Computed values

With DFT (LDA), we obtain for Li9BiSb2 [Immm, #71] (remark: doubtful: it includes the strain energy of another functional's geometry) a formation energy of -0.66 eV per atom.
With HISS, we obtain for the (010) surface of InBiO4 [Cmmm] (10.6 Å film) a computed smallest direct gap of 2.132 eV.
With r2SCAN+rVV10, we obtain for the (010) surface of Ni3Sb2As2 [P21/c] (15.9 Å film) a surface energy of 1.06 J/m².
With PET-OMat-S (machine-learned potential), we obtain for a (10-10)-oriented KScSe2 surface [P-3m1, #164] (13.6 Å slab) a surface energy of 0.34 J/m².
With BEEF-vdW, we obtain for a (11-20)-oriented AlB3N4 surface [R3m, #160] (5.4 Å slab) an ionization potential of 5.71 eV.
Calculations on BeCd3S2Te2 [R3m] with DFT-PBEsol yield a bulk modulus of 53 GPa.
Calculations on ordered W0.5Mo0.5S1.5Se0.5 [P-3m1, #164] with HSE12s yield a computed widest gap near the Fermi level of 0.978 eV and a computed gap between filled and empty levels of 0.978 eV.
Calculations on a neutral Na-on-Li antisite in K2NaLiTe2 [P-4m2] (48-atom cell) with DFT-HSE06 yield a computed widest gap near the Fermi level of 3.035 eV and a computed gap between filled and empty levels of 3.035 eV.
Calculations on a neutral As vacancy (site 1 of 4) in InGa6P3As4 [P1] (28-atom cell, from the pure elements) with DFT-PBEsol yield a formation energy of 3.14 eV.
Calculations on SrCa3Ir2Au2In8 [Cm] with DFT-HSE06 yield a formation energy of -0.55 eV per atom.
With SevenNet-0 (machine-learned potential), we obtain for substitutional Cd on the Ca site (4-fold site) in Ca3SnF2 [Cmcm, #63] (1 in every 12 substituted) a substitution energy of 1.83 eV.
Calculations on Bi4Sb2Se4Te5 [P1, #1] with r2SCAN+D3(BJ) yield a lattice constant a of 4.247 Å, a lattice constant b of 10.53 Å and a lattice constant c of 11.23 Å.
With DFT-PBEsol, we obtain for a (100)-oriented Pd3Ag4 surface [Immm, #71] (4.2 Å slab) (remark: doubtful) a density of states within about 0.2 eV of the Fermi level of 0.587 states/eV per atom.
Calculations on a (11-20)-oriented Ta4Al2CN surface [P-3m1, #164] (4.5 Å slab) with DFT-PBEsol yield a density of states within about 0.2 eV of the Fermi level of 0.500 states/eV per atom.
Calculations on SrLa4Ag5 [P4/mmm, #123] with DFT-HSE06 yield a computed band gap of 0.00 eV.
Calculations on the (001) surface of InNbO4 [P2/c] (7.7 Å film) with optB86b-vdW (remark: doubtful: it includes the strain energy of another functional's geometry) yield a surface energy of 1.50 J/m².
With DFT-PBEsol, we obtain for Fe6PdPt3Ni4 [P1, #1] a net magnetic moment of 1.45 μB per atom.
With rMS-RPBEl, we obtain for a 2D slab of In2Ga4Te3Se3 [Cm, #8] (number of layers: 2) a computed band gap of 1.39 eV.
Calculations on a (110)-oriented Y3ScAg2 surface [P4/mmm, #123] (5.0 Å slab) with mBEEF yield a density of states within about 0.2 eV of the Fermi level of 1.150 states/eV per atom.
Calculations on a (001)-oriented ordered Ge0.5Si0.5O2 surface [P-42_1m, #113] (16.7 Å slab) with DFT (LDA) yield a computed band gap of 1.01 eV.
Calculations on a (001)-oriented Pd8InGa2 surface [Immm, #71] (18.2 Å slab) with mBEEF yield a work function of 4.88 eV.
Calculations on a neutral vacancy on the Ge sublattice (next to 4 Si) in Ge3Si4C3 [Cm, #8] (30-atom host supercell) with DFT-PBEsol yield a density of states within about 0.4 eV of the Fermi level of 0.162 states/eV per atom.
Calculations on a neutral interstitial N atom in ordered LaAgSi0.5Sn0.5 [P3m1, #156] (24-atom host supercell) with HISS yield a density of states within about 0.4 eV of the Fermi level of 0.212 states/eV per atom.
With r2SCAN+SOC, we obtain for substitutional P on the Si site (site 1 of 2) in NbMoSi2C4 [P3m1, #156] (1 in every 8 substituted) a density of states within about 0.4 eV of the Fermi level of 0.429 states/eV per atom.